{"formula": "indium dopant replacing silicon at site 1 of atomic plane 2 (coordinated by 4 Si) at the interface between silicon and amorphous Ti₀.₃₃Si₀.₆₇, sample 2", "xc": "r2SCAN (VASP, relaxed)", "segregation energy from the bulk [eV]": -0.516, "shift of the electron barrier [eV]": 0.0894, "volume added by the dopant [Å³]": 9.03}
{"formula": "As for Si in plane 5 (site 3, with 4 Si as neighbours) at a contact of amorphous Ti0.50Si0.50 on Si, wide sample 2", "xc": "HSE06 + spin-orbit coupling", "segregation energy from the bulk [eV]": -0.223, "shift of the electron barrier [eV]": -0.399}